Calculated properties

We ran PET-OMat-S (machine-learned potential) on Nb substituting for Zr in ZrPdAs (P31m) (1 in 9) and found that its ΔE_sub is 1.56 eV.
When scandium incorporated on the indium sublattice (4-fold site) in InTe (I4/mcm, No. 140) (substitution level 1/16) is calculated with r2SCAN, the ΔE_sub is -1.91 eV.
We ran r2SCAN+rVV10 on niobium incorporated on the platinum sublattice (site 1 of 2) in Pt₂Sn₂TiSe₁₀ (P3m1, No. 156) (substitution level 1/6) and found that its ΔE_sub is -0.67 eV.
We ran PET-OMat-S (machine-learned potential) on cobalt incorporated on the rhodium sublattice in NiRh₂MgC (P4/mmm, No. 123) (substitution level 1/12) and found that its ΔE_sub is 0.53 eV.
We ran SevenNet-0 (machine-learned potential) on Cu substituting for Ag in SrAg2GaSn (I4mm) (1 in 10) and found that its ΔE_sub is 0.11 eV.
We ran PET-OMat-S (machine-learned potential) on lanthanum incorporated on the calcium sublattice in ordered Ba₀.₈₇₅Ca₀.₁₂₅ (Fm3̄m, No. 225) (substitution level 1/4) and found that its ΔE_sub is 0.60 eV.
We ran HSE06 on nitrogen incorporated on the oxygen sublattice (2-fold site) in InWO₄ (P2₁/c, No. 14) (substitution level 1/16) (remark: doubtful: it includes the strain energy of another functional's geometry) and found that its ΔE_sub is 2.22 eV.
When Sb substituting for Te (3-fold site) in BiTeO4 (P1) (1 in 8) is calculated with OFR2 (remark: doubtful: it includes the strain energy of another functional's geometry), the ΔE_sub is 0.18 eV.
When oxygen incorporated on the fluorine sublattice in CsIF₆ (R3̄, No. 148) (substitution level 1/18) is calculated with PBEsol, the ΔE_sub is 2.45 eV.
When silicon incorporated on the tin sublattice in SnCuPdSc (F4̄3m, No. 216) (substitution level 1/8) is calculated with rev-vdW-DF2 (remark: doubtful: it includes the strain energy of another functional's geometry), the ΔE_sub is -0.30 eV.
When arsenic incorporated on the germanium sublattice in Rh₃BaGe₂ (Imma, No. 74) (substitution level 1/12) is calculated with PBEsol, the ΔE_sub is -0.12 eV.
When vanadium incorporated on the scandium sublattice in SnTiSc₂N (P4/mmm, No. 123) (substitution level 1/12) is calculated with HSE06, the ΔE_sub is -1.28 eV.